First-principles data

[r²SCAN] ZnNiLu2 (Fm-3m): average 700–1350 nm optical absorption per particle volume for a small spherical nanoparticle in water = 8.5 μm² per μm³, average 400–700 nm optical absorption per particle volume for a small spherical nanoparticle in water = 21.2 μm² per μm³
[r2SCAN+rVV10] ZrRe (Pm-3m): average 700–1350 nm optical absorption per particle volume for a small spherical nanoparticle in water = 5.6 μm² per μm³, average 400–700 nm optical absorption per particle volume for a small spherical nanoparticle in water = 13.4 μm² per μm³
[r2SCAN+rVV10] NaSb7Te2 (R-3m): average 700–1350 nm optical absorption per particle volume for a small spherical nanoparticle in water = 1.6 μm² per μm³, average 400–700 nm optical absorption per particle volume for a small spherical nanoparticle in water = 5.1 μm² per μm³
[r2SCAN+rVV10] SnAu2Sb3 (R-3): average 700–1350 nm optical absorption per particle volume for a small spherical nanoparticle in water = 3.2 μm² per μm³, average 400–700 nm optical absorption per particle volume for a small spherical nanoparticle in water = 10.4 μm² per μm³